Simulation summary

crystal; space group; system; method; theoretical bandgap [eV]
triclinic C6H14F2N2O10Sn2; P-1, No. 2; -; HSE06 hybrid DFT; 4.05
cubic Sr6AlInO2; Fm-3m, No. 225; (001) biaxial strain, ε = +0.75%; r²SCAN-L; 0.00
GaIn3AlN5; R3m; -1.5% uniaxial strain along [11-20]; HISS; 1.81
Hf5Ga4; P63/mcm; -; HSE06 hybrid DFT; 0.00